First-principles data

According to r2SCAN, Nb4SiSe8 in R3m has a volume per atom of 22.1 Å³ per atom.

According to r2SCAN, Fe$_2$RuSi in P4mm, tetragonal has a volume per atom of 11.9 Å³ per atom.

According to r2SCAN, Ta$_5$W$_4$Au in P4/mmm, tetragonal has a volume per atom of 17.0 Å³ per atom.

At the r2SCAN level, Rb$_2$ClF$_6$ in I4/mmm, tetragonal shows a volume per atom of 17.6 Å³ per atom.